First-principles data

r2SCAN shifted to the HSE06 gap run on Bi4V2O11 (space group P21/c) finished: absorption threshold for vertical transitions at α = 1 μm⁻¹ = 3.62 eV, calculated absorption onset relative to the band gap = 0.07 eV, absorption threshold for vertical transitions at α = 10 μm⁻¹ = 3.77 eV, optical absorption coefficient for vertical transitions at a wavelength of 589 nm = 0.00 per μm, ideal solar cell efficiency η (thickness L = 0.5 μm, direct absorption) = 0.8 %
r2SCAN run on ZnZr8N4 (space group I4/m) finished: imaginary part of the dielectric constant due to interband transitions at 3 eV = 11, imaginary part of the dielectric constant due to interband transitions at 5 eV = 7.9
r2SCAN run on tetragonal Sn₃InAg₄La₂ (space group P4̄m2) finished: plasma energy = 3.85 eV, RMS Fermi velocity = 5.95 ×10⁵ m/s, interconnect figure of merit ρλ = 20.8 ×10⁻¹⁶ Ω m², minimum plasma energy ħω_p = 2.88 eV, ħω_p (max) = 4.25 eV, ρλ product along the best axis = 17.1 ×10⁻¹⁶ Ω m²
r2SCAN run on tetragonal AuCo₂Ti (space group P4/mmm) finished: average partial charge on titanium by Bader partitioning = 1.47 e, average partial charge on cobalt by Bader partitioning = -0.17 e, average partial charge on gold by Bader partitioning = -1.14 e
r2SCAN run on hexagonal ZrK₂Si₃O₉ (space group P6₃/m) finished: shear modulus G = 41.1 GPa, Young's modulus E = 103 GPa, Poisson's ratio = 0.25, theoretical density = 3.10 g/cc, incompressibility K = 67.2 GPa, universal anisotropy index A^U = 0.32 [experimental value: density 3.115 g/cm³ (wadeite)]
r2SCAN run on tetragonal Al₂Rh₃Zr (space group P4/mmm) finished: spectral reflectance R(λ) at 450 nm = 46 %, spectral reflectance R(λ) at 550 nm = 54 %, spectral reflectance R(λ) at 633 nm = 55 %, spectral reflectance R(λ) at 650 nm = 55 %
r2SCAN run on monoclinic RuFeV₂Sb₂ (space group Pm) finished: mean atomic volume = 17.3 Å3/atom
r2SCAN+rVV10 run on orthorhombic TiBeRb₂Se₄ (space group Fddd) finished: EFG tensor eigenvalue V_zz for Se = 9.45 ×10²¹ V/m², asymmetry parameter η of the Se EFG tensor = 0.03